Computed values

Se2W, knocked-on tungsten atom, 2H, bonded to 6 Se, 150 atoms at 0 K, r2SCAN+rVV10 lattice, kick [-1 0.52 0.48 0.11], 36° off bond, 0.9 Å impact parameter with the W atom 3.2 Å ahead, one run after a 51.4 eV kick by r²SCAN molecular dynamics → time of maximum E_pot 194.5 fs, PKA displacement at the potential energy maximum 3.81 angstrom, d_min(Se–Se) reached in the cell 1.95 angstrom, minimum Se–W distance reached in the cell 1.87 angstrom, d_min(W–W) reached in the cell 1.70 angstrom
AlF3, recoiling F atom, α-AlF3 structure, bonded to 2 Al, 176-atom cell at 0 K, kicked about 3° off the line of one of its bonds, away from that neighbour, 29° from pointing at a bonded neighbour, 57° from the c axis, on a line that passes 0.8 Å from the F atom 5.0 Å ahead, one trajectory after a recoil of 39.1 eV by r²SCAN molecular dynamics → time of maximum E_pot 59.5 fs, PKA displacement at the potential energy maximum 2.76 angstrom, d_min(Al–Al) reached in the cell 2.67 angstrom, minimum Al–F distance reached in the cell 1.16 angstrom, d_min(F–F) reached in the cell 1.49 angstrom
BN [F-43m], recoiling B atom, bonded to 4 N, 184-atom cell at 0 K, kicked about 3° off [-1-1-1], 68° from pointing at a bonded neighbour, on a line that passes 0.2 Å from the N atom 4.7 Å ahead, one trajectory after a recoil of 61.6 eV by r²SCAN molecular dynamics → time of maximum E_pot 43.8 fs, PKA displacement at the potential energy maximum 3.17 angstrom, d_min(B–B) reached in the cell 1.45 angstrom, minimum B–N distance reached in the cell 0.86 angstrom, d_min(N–N) reached in the cell 1.79 angstrom